Calculated properties

## pristine (111) facet of Ir, ordered monolayer of the alkyne C10H18 (R-C≡CH → RCC* + ½ H2, R = octyl), coverage 3.93 molecules nm⁻², 1 per surface cell
BEEF-vdW on rev-vdW-DF2 geometries results
remark: this kind of calculation missed its lab check; such changes were mostly too negative
coating-induced work function change: -1.74 eV

## an extra O atom in amorphous Ti42C17N41, in one cell, at the highest saddle of the easiest endless path, with nearby atoms Ti 1.85, Ti 2.02, Ti 2.12 Å away, without zero-point energy
RPBE on rescaled r2SCAN geometries results
remark: not checked against measurements; an unconverged hop may be higher; for H in metallic glasses such barriers are mostly above the measured ones; a learned potential made the glass
Ea,perm (per atom, vs. triplet O₂ gas): -0.07 eV

## amorphous phase of Ru₃₀Si₄₅N₂₅, melt-quenched, static structure
PBEsol + Kubo-Greenwood results
remark: the same calculation in r2SCAN missed its lab check on glasses; the true value may be far higher, owing to localization; glasses richer in Si come out far too low; quenched so fast that a real film may be bonded otherwise; a learned potential made the glass
ρ(T → 0): 692 μΩ cm

## monoclinic (P21/c) Hf0.5Zr0.5O2 with N on 3.12% of the anion sites and F on 3.12% of the anion sites, stress-free, one quasi-random Hf16Zr16O60N2F2 cell
HSE06 hybrid DFT results
remark: not checked against measurements
computed bandgap (counting any defect levels): 5.16 eV

## SiH(NMe2)3 adsorbed on Ge(100)-(2×1), with one OH and one H on each dimer, and every OH on the same side of the row, coverage 0.78 × 10¹⁴ cm⁻², molecular state
RPBE-D3//r2SCAN+rVV10 results
remark: not checked against measurements; at best metastable, as a reacted form is lower in r2SCAN+rVV10
adsorption energy, defined as E(adsorbate/surface) − E(surface) − E(free adsorbate): -0.71 eV

## carbon (Fd3̄m), complex of a substitutional Be impurity and interstitial H (Be_C–Hᵢ), charge state -1
r2SCAN meta-GGA results
remark: such values missed their lab check; one k-point can split like atoms by about 0.3 eV
initial-state ΔEB(C 1s) w.r.t. perfect crystal (avg. of 2 atoms at r = 2.6 Å from defect center, higher-valued of 2 site types at this r): -0.61 eV
C 1s binding-energy shift from the defect-free crystal in the initial-state approximation (average of 2 atoms 2.8 Å from the defect center): -1.06 eV
C 1s binding-energy shift from the defect-free crystal in the initial-state approximation (average of 2 atoms 2.9 Å from the defect center): -1.03 eV

## intermediate in the aqueous cleavage of the Si-C bond of Si(OH)F2-CH2SiH3 (a cluster model of SiC or SiCO) by HF with H3O⁺, 3 further explicit waters, etchant at 1 mol/L, its parts already together, associative path; at this point: adduct
B3LYP-D4/C-PCM results
silicon–carbon separation along the bond to the leaving group: 1.860 Å

## amorphous oxide of In and Ga in the atomic ratio 1:1, O atom (bonded to 2 In and 2 Ga; to 2 In and 1 Ga without the defect; 2.83 Å from the defect) at an O vacancy with one H 2.4 Å away (charge -1; as H on metal; the missing O was bonded to 1 In and 2 Ga; the metals nearest to the vacant site are Ga at 1.3 Å, In at 1.9 Å, Ga at 2.2 Å, Ga at 3.6 Å and In at 3.6 Å)
LAK on r2SCAN geometries results
remark: such values missed their lab check; a learned potential made the glass; metals trap two of the electrons, and in HSE06 such forms are almost never as stable as charge +1
¹⁷O quadrupole coupling C_Q (eQV_zz/h): 4.14 MHz